First-principles data

Calculations on a (11-20)-oriented hexagonal SnCuZr surface (space group P-6m2) (4.4 Å slab) with vdW-DF2 yield a DOS within ~0.2 eV of EF of 0.833 states/eV per atom.
With MS-PBEl, we obtain for tetragonal RuHf2Ge2 (space group P4/mbm) a DOS within ~0.2 eV of EF of 0.302 states/eV per atom.
Calculations on the (110) surface of FeNi5 (space group P4/mmm) (3.5 Å film) with PBEsol yield a DOS within ~0.2 eV of EF of 1.504 states/eV per atom, a spin polarisation of the electronic states near the Fermi level of -76.72 % and a maximum atom-resolved spin moment of 2.963 μB.
Calculations on rhombohedral ordered Hf0.25Zr0.25Ti0.5N (space group R-3m) with r2SCAN yield a DOS within ~0.2 eV of EF of 0.386 states/eV per atom.
Calculations on a (100) thin film of IrSr2O3 (thickness t ≈ 7 Å (ordered-cell indices)) with optB88-vdW yield a DOS within ~0.2 eV of EF of 0.333 states/eV per atom.
With HSE06, we obtain for the (100) surface of MoRh2 (space group Pnma) (4.7 Å film) a DOS within ~0.2 eV of EF of 0.591 states/eV per atom.
Calculations on a (11-20)-oriented trigonal NbTa2CN2 surface (space group P3m1) (7.4 Å slab) with r2SCAN+SOC yield a DOS within ~0.2 eV of EF of 0.513 states/eV per atom.
With r2SCAN+D3(BJ), we obtain for TiVPtSe6 (space group Cm) a DOS within ~0.2 eV of EF of 0.225 states/eV per atom, a spin polarisation of the electronic states near the Fermi level of 55.53 % and a maximum atom-resolved spin moment of 1.374 μB.
Calculations on a (010)-oriented orthorhombic Zr2ScP surface (space group Cmcm) (10.4 Å slab) with HSE06 yield a DOS within ~0.2 eV of EF of 0.739 states/eV per atom.
Calculations on a (100)-oriented tetragonal In2MgSr2 surface (space group P4/mbm) (15.8 Å slab) with HSE06 yield a DOS within ~0.2 eV of EF of 0.614 states/eV per atom.
With PBEsol, we obtain for a (110) thin film of Au8Pd (approximately 12 Å thick, {100} in cubic notation, with platinum replacing the outermost gold) a DOS within ~0.2 eV of EF of 1.168 states/eV per atom.
With LDA, we obtain for the (010) surface of Ni4GeSi3 (space group Pmn21) (10.4 Å film) (remark: doubtful) a DOS within ~0.2 eV of EF of 0.393 states/eV per atom.
Calculations on a (100) thin film of InPt2Mg (t_film ≈ 8 Å, surface ∥ parent {110}_tet, Sn replacing the outermost In) with r2SCAN (remark: doubtful) yield a DOS within ~0.2 eV of EF of 0.335 states/eV per atom.
Calculations on the (10-11) surface of TaNb6Co6 (space group R-3m) (8.4 Å film) with HSE06 yield a DOS within ~0.2 eV of EF of 0.825 states/eV per atom.
Calculations on a 2D sheet of monoclinic VHf3S4Se4 (space group Pm) (layer count 1) with r2SCAN+D3(BJ) yield a DOS within ~0.2 eV of EF of 0.160 states/eV per atom, a spin polarisation of the electronic states near the Fermi level of 75.48 % and a maximum atom-resolved spin moment of 1.236 μB.
Calculations on a (010)-oriented orthorhombic InPd2 surface (space group Pnma) (4.2 Å slab) with r2SCAN (remark: doubtful: the cells may differ in a second way, such as a distortion that only some of them made, so their differences needn't come from the stated change) yield a DOS within ~0.2 eV of EF of 0.445 states/eV per atom.
Calculations on a (110)-oriented CsCl-type uranium monoarsenide surface (7.3 Å slab) with r2SCAN+SOC yield a DOS within ~0.2 eV of EF of 0.928 states/eV per atom, a maximum atom-resolved spin moment of 2.774 μB and a largest orbital moment magnitude on any atom of 1.183 μB.
Calculations on a (110)-oriented tetragonal AgNbHf2 surface (space group P4/mmm) (7.1 Å slab) with HISS (remark: doubtful) yield a DOS within ~0.2 eV of EF of 1.013 states/eV per atom.
Calculations on a (010)-oriented orthorhombic Pt2Mg5Ba surface (space group Immm) (8.2 Å slab) with vdW-DF-C09 (remark: doubtful) yield a DOS within ~0.2 eV of EF of 0.505 states/eV per atom.
With r2SCAN, we obtain for the (001) surface of BaY3Ru (space group Pmma) (13.3 Å film) a DOS within ~0.2 eV of EF of 1.040 states/eV per atom.
With r2SCAN, we obtain for a (100)-oriented tetragonal Ga3NiLa surface (space group I-4m2) (4.2 Å slab) a DOS within ~0.2 eV of EF of 0.586 states/eV per atom.
Calculations on tetragonal In3CuSr (space group I4mm) with HSE06 yield a DOS within ~0.2 eV of EF of 0.329 states/eV per atom.
Calculations on tetragonal SnIrBaGe (space group P4/nmm) with LDA yield a DOS within ~0.2 eV of EF of 0.419 states/eV per atom.
With r2SCAN+rVV10, we obtain for a (110)-oriented tetragonal Ge2C surface (space group I4_1/amd) (7.4 Å slab) a DOS within ~0.2 eV of EF of 0.400 states/eV per atom.